Simulation summary

Q: What does DFT (PBEsol) give for the (100) surface of NiAl2 (space group Immm) (4.7 Å film)?
A: The work function is 4.5 eV.

Q: What does HSE06 hybrid DFT give for TaCuGe(001) (space group No. 62) (film 7.4 angstroms in thickness) (remark: doubtful)?
A: The work function is 4.3 eV.

Q: What does DFT-LDA give for a sheet of RuI3 (space group No. 148) (5 layers thick)?
A: The work function is 5.5 eV.

In experiments on ReO3 (Pm-3m), the work function is 6.75 eV (polycrystalline thin film).
Q: What does HSE06 hybrid DFT give for ReO3(10-10) (space group No. 191) (film 12.3 angstroms in thickness)?
A: The work function is 6.9 eV.

Task: estimate the r2SCAN meta-GGA result for TaPt5(100) (space group No. 12) (film 12.6 angstroms in thickness).
Answer: work function 5.2 eV

Q: What does DFT-LDA give for Ag8In2Sn(110) (space group No. 12) (film 8.1 angstroms in thickness)?
A: The work function is 4.5 eV.

Q: What does r2SCAN meta-GGA give for MgIr8(100) (space group No. 139) (film 8.2 angstroms in thickness)?
A: The work function is 4.8 eV.

Task: estimate the r²SCAN+rVV10 result for NbMn4P2(001) (space group No. 136) (film 5.4 angstroms in thickness).
Answer: work function 4.6 eV

Q: What does DFT-LDA give for a (100) film of Mn2AlSi (ca. 8 Å thick, in the ordered crystal's own setting)?
A: The work function is 4.8 eV.

Q: What does DFT (PBEsol) give for CaRu2O6(11-20) (space group No. 162) (film 7.8 angstroms in thickness)?
A: The work function is 5.0 eV.

Q: What does r2SCAN meta-GGA give for LaRhIn(10-10) (space group No. 189) (film 6.5 angstroms in thickness)?
A: The work function is 2.8 eV.

Task: estimate the r2SCAN meta-GGA result for YScSn(101) (space group No. 129) (film 7.7 angstroms in thickness).
Answer: work function 2.5 eV

Q: What does r2SCAN meta-GGA give for Nb4VC5(110) (space group No. 12) (film 8.8 angstroms in thickness)?
A: The work function is 3.5 eV.

Q: What does r²SCAN+SOC give for the (010) surface of Pd2In (space group Pnma) (10.4 Å film)?
A: The work function is 4.5 eV.

Q: What does DFT-LDA give for NiBi4(101) (space group No. 125) (film 9.0 angstroms in thickness)?
A: The work function is 4.1 eV.

Q: What does HSE06 hybrid DFT give for Ti4IrRh(110) (space group No. 123) (film 8.6 angstroms in thickness)?
A: The work function is 4.2 eV.

Q: What does HSE06 hybrid DFT give for Mg4PdBi(001) (space group No. 15) (film 7.9 angstroms in thickness)?
A: The work function is 3.9 eV.

Q: What does r2SCAN meta-GGA give for TiTa2C2(110) (space group No. 15) (film 4.4 angstroms in thickness)?
A: The work function is 3.3 eV.

Task: estimate the r2SCAN meta-GGA result for Y3Pt2Ni(100) (space group No. 11) (film 10.9 angstroms in thickness).
Answer: work function 3.0 eV

Q: What does rev-vdW-DF2 give for a sheet of InSbTe3 (space group No. 10) (2 layers thick)?
A: The work function is 5.3 eV.

Task: estimate the r2SCAN meta-GGA result for Au3Sb2(11-20) (space group No. 166) (film 7.9 angstroms in thickness).
Answer: work function 4.8 eV

Task: estimate the r2SCAN meta-GGA result for SrPtIn4(110) (space group No. 63) (film 4.4 angstroms in thickness).
Answer: work function 3.7 eV

Task: estimate the DFT (PBEsol) result for half-Heusler TaIrGe(110) (film 6.3 angstroms in thickness).
Answer: work function 4.5 eV

Q: What does r²SCAN+SOC give for Hf2InC(11-20) (space group No. 160) (film 8.2 angstroms in thickness)?
A: The work function is 3.4 eV.